Simulation summary

LDA predicts that perovskite BaZrO3 with 1 Zr replaced by In and 1 O by F in a supercell of 8 formula units (Pm-symmetry configuration, lowest in energy of those found, stress σ = 0, pseudocubic directions with c ≥ b ≥ a) (remark: not checked against measurements) has a lattice constant a of 4.131 Å, a lattice constant b of 4.156 Å, a lattice constant c of 4.163 Å, a volume per formula unit of 71.46 Å³ and a mean bond angle at the anions that join octahedra of 169.8 degrees.